Calculated properties

formula & case & theory & remark & relative phase energy with the monoclinic film taken as zero [meV per formula unit] \\
\hline
tetragonal (P42/nmc) ZrO$_2$ doped with 6.25 at.% Si (cation basis) & epitaxial constraint: polar phase (111), biaxial strain +3%, orientation of lowest energy for this phase, 1 SQS, Zr$_{30}$Si$_2$O$_{64}$ & DFT-LDA & the same calculation in r2SCAN+rVV10 missed its lab check; the tetragonal cell is distorted, and is tetragonal only on average & -29.7 \\
tetragonal (P42/nmc) Hf$_{0.5}$Zr$_{0.5}$O$_2$ doped with 6.25 at.% Si (cation basis) & epitaxial constraint: polar phase (111), biaxial strain +3%, orientation of lowest energy for this phase, 1 SQS, Hf$_{15}$Zr$_{15}$Si$_2$O$_{64}$ & r2SCAN+rVV10 & this method missed its lab check; the tetragonal cell is distorted, and is tetragonal only on average & -29.3 \\
vacancy-compensated Ga-doped Hf$_{0.5}$Zr$_{0.5}$O$_2$ in the antipolar Pbca structure, 6.25% Ga on cation sites, 1.56% V_O on O sites & epitaxial constraint: polar phase (001), biaxial strain +3%, orientation of lowest energy for this phase, 1 SQS, Hf$_{15}$Zr$_{15}$Ga$_2$O$_{63}$ & GGA-PBEsol & not checked against measurements & 101.1 \\